{"formula": "tetragonal SnGaV4", "sg": "P4/mmm", "xc": "SCAN", "remark": "doubtful: it includes the strain energy of another functional's geometry", "E_form [eV per atom]": -0.20}
{"formula": "Ag2Al5", "sg": "C2/m", "xc": "HSE06 hybrid DFT", "E_form [eV per atom]": 0.03}
{"formula": "VPd2Ag", "sg": "Fmmm", "xc": "DFT (PBEsol)", "E_form [eV per atom]": -0.11}
{"formula": "LaTiSiGe2", "sg": "I-4m2", "xc": "PET-OMat-S (machine-learned potential)", "E_form [eV per atom]": -0.53}
{"formula": "PtRh3", "sg": "Cmmm", "xc": "PET-MAD-S 1.6 (machine-learned potential)", "E_form [eV per atom]": -0.05}
{"formula": "post-aragonite strontium carbonate", "sg": "Pmmn", "xc": "SevenNet-0 (machine-learned potential)", "E_form [eV per atom]": -2.24, "measured": "SrCO3 (strontianite, Pnma): formation enthalpy = -1218.7 kJ/mol (298 K)"}
{"formula": "hexagonal Nb3WC4", "sg": "P-6m2", "xc": "DFT (PBEsol)", "E_form [eV per atom]": -0.20}
{"formula": "tetragonal Sn2ZnCa3", "sg": "P4/mmm", "xc": "DFT (PBEsol)", "E_form [eV per atom]": -0.54}
{"formula": "orthorhombic TiHfSi2", "sg": "Amm2", "xc": "SG4", "E_form [eV per atom]": -0.91}
{"formula": "V3S2", "sg": "I4/mmm", "xc": "DFT-LDA", "E_form [eV per atom]": -0.86}
{"formula": "trigonal YLiTe2", "sg": "P3m1", "xc": "HSE06 hybrid DFT", "E_form [eV per atom]": -1.52}
{"formula": "rhombohedral Zn4MgSeTe4", "sg": "R3m", "xc": "AM05", "remark": "doubtful: it includes the strain energy of another functional's geometry", "E_form [eV per atom]": -0.51}
{"formula": "SrGe2Se3", "sg": "P-3m1", "xc": "optB88-vdW", "E_form [eV per atom]": -0.86}
{"formula": "triclinic As2SnSe5", "sg": "P1", "xc": "TM", "remark": "doubtful: it includes the strain energy of another functional's geometry", "E_form [eV per atom]": -0.15}
{"formula": "MgCdHgTe3", "sg": "Imm2", "xc": "PBEsol+D3(BJ)", "remark": "doubtful: it includes the strain energy of another functional's geometry", "E_form [eV per atom]": -0.34}
{"formula": "rhombohedral RhRbTe2", "sg": "R3m", "xc": "RPA@r²SCAN", "E_form [eV per atom]": -0.70}